Simulation summary

r²SCAN+U predicts that the lithium europium uranium fluoride LiEuUF8 [I-4] has a magnetisation of 0.60 T and a spin polarisation at Fermi level of 100 %.
r²SCAN predicts that CuAg2BrCl3 [R-3m] has a magnetisation of 0.073 T and a spin polarisation at Fermi level of -90 %.